Task: estimate the SevenNet-l3i5 (machine-learned potential) result for BaRuGeO6 [P312, trigonal] (remark: without LO-TO splitting).
Answer: highest zone-center phonon 625 cm⁻¹

Q: What does rVV10 give for C4H12F4O2Se2Sn2 [P-1, triclinic] (at 1.5 GPa) (remark: without LO-TO splitting)?
A: The highest zone-center phonon is 3101 cm⁻¹.

Q: What does PET-OMAD-S (machine-learned potential) give for CsAuBr2 [P4/nmm, tetragonal] (remark: without LO-TO splitting)?
A: The highest zone-center phonon is 170 cm⁻¹.

Q: What does DFT (r2SCAN) give for Mg3Pt4Ga [P4/mmm, tetragonal] (remark: without LO-TO splitting)?
A: The highest zone-center phonon is 319 cm⁻¹.